Simulation summary

According to PBEsol on r2SCAN+rVV10 geometries, a free-standing HfO2 slab (parent phase: tetragonal P42/nmc, orientation: (101), cation layers: 6) (indexed using lattice constants 3.6 × 3.6 × 5.2 Å, uncoated, 1 V_O and 2 Hf-site Gd per lateral cell of 45 Å², dopants confined to the outermost cation plane) (remark: the same calculation in r2SCAN+rVV10 missed its lab check; the doped film is only metastable; the doped film is only metastable with the dopants in the middle) has a dopant segregation energy ΔE_seg from the slab centre (negative when favoured) of -0.657 eV per Gd.